Simulation summary

Compound; Symmetry; Case; Theory; Unrelaxed formation energy E_f [eV]; Δμ_tot [Bohr magnetons]
Ge(SO₄)₂; C2/c, no. 15; v_S⁰, S-rich; r2SCAN+rVV10; 12.87; 2